Computed values

[r2SCAN] Ba4Pd3Ag (Pmm2): d_NN(Pd–Ag) = 2.86 angstrom, smallest palladium–palladium separation d_min = 2.95 angstrom, d_NN(Ba–Pd) = 3.27 angstrom